First-principles data

Compound; Symmetry; Case; Method; Remark; Result
N3Sc2; P-3m1, #164; using the U2N3 cell parameters; OFR2; -; mean density of states in a window of roughly ±0.2 eV centred on E_F 1.019 states/eV per atom
Al6AsP2Sb3; P3m1, #156; -; PBEsol; without LO-TO splitting; highest-frequency Γ mode without LO–TO splitting 429 cm⁻¹
Sc9Al3N2; P-3m1; -; r2SCAN; -; theoretical electronic band gap 0.00 eV
As2Ba2F2IrRh; P-4m2, #115; -; PBEsol; -; volume per atom 20.0 Å3/atom
MnPt14Sn; P4/mmm; -; MACE-MPA-0 (machine-learned potential); -; volume per atom 15.8 Å3/atom
AlC2Cr2Ti; P6_3/mmc, #194; +2% [0001] uniaxial strain; PBEsol; -; volume per atom 10.7 Å3/atom
BiLi6O8Ta; Fmm2, #42; -; M06-HF; -; theoretical lowest direct band-gap energy E_dir 10.20 eV
B7N4P3; I-4m2; +3% uniaxial strain along [100], other dimensions held; PBEsol; -; theoretical electronic band gap 0.33 eV
Cl6Na2Pd; R-3, #148; -; vdW-DF-cx; -; m_e* 1.49 m_e
WCu7; I4/mmm; -; MACE-MPA-0 (machine-learned potential); -; compression modulus 161 GPa
Cu2MnS3SeSi; Cm, #8; pressurized to 7.5 GPa; rSCAN; -; total magnetic moment per atom 0.62 Bohr magnetons per atom
Ni2AgAl4; R3m; on the lattice of Ni2CuAl4; BEEF-vdW; -; mean density of states in a window of roughly ±0.2 eV centred on E_F 0.418 states/eV per atom
AgCuSnY; F-43m, #216; using the YAgCuPb cell parameters; r2SCAN; -; "reflectivity at 589 nm 61.22 %; index of refraction at 589 nm 2.979; absorption index k at 589 nm 3.859; index of refraction at 193 nm 0.946; absorption index k at 193 nm 2.043"
CaGaSSb; R3m, #160; -; LDA; doubtful: it includes the strain energy of another functional's geometry; formation energy -0.93 eV atom⁻¹
GeH3Br; Cmc21; -; GLLB-SC; -; theoretical lowest direct band-gap energy E_dir 7.095 eV
KLiNb2S6; R3; -; AK13; doubtful; m_e* 2.74 m_e
AuMnNi4; P-1, #2; using the MnPd4Au cell parameters; HSE06; -; theoretical electronic band gap 0.00 eV
Mo2HfSe6; C2/m; -; TASK; -; mean density of states in a window of roughly ±0.2 eV centred on E_F 0.238 states/eV per atom
AgF6Ru; P-31c, #163; pressurized to 10 GPa; HSE06; -; volumetric change -29.87 %
EuHg; Pm-3m; -; r2SCAN; -; "mean density of states in a window of roughly ±0.4 eV centred on E_F 2.297 states/eV per atom; spin polarisation of the electronic states near the Fermi level 72.35 %; Voigt–Reuss–Hill shear modulus 20.91 GPa; Young's modulus E in the Hill approximation 53.52 GPa; maximum atom-resolved spin moment 6.948 μ_B; Poisson's ratio ν_H in the Hill approximation 0.279"
Ag2Ba2GaPbZn4; C2, #5; -0.8% [010] uniaxial strain; SOGGA; -; volume per atom 22.7 Å3/atom
Al4Ta2Zr; I4/mmm, #139; -; AM05; -; formation energy -0.36 eV atom⁻¹
CsCl-type CoSi; Pm-3m; -4.5% biaxial strain in the (001) plane; r2SCAN-L; -; total magnetic moment per atom 0.25 Bohr magnetons per atom
Co2Pt2PdNi; P4mm; +0.75% biaxial strain in the (001) plane; PBEsol; -; "mean density of states in a window of roughly ±0.2 eV centred on E_F 1.132 states/eV per atom; spin polarisation of the electronic states near the Fermi level -61.38 %; maximum atom-resolved spin moment 1.901 μ_B; energy difference ΔE with respect to the unstrained lattice 1.521 meV/atom; average in-plane stress (tensile positive) 2.422 GPa"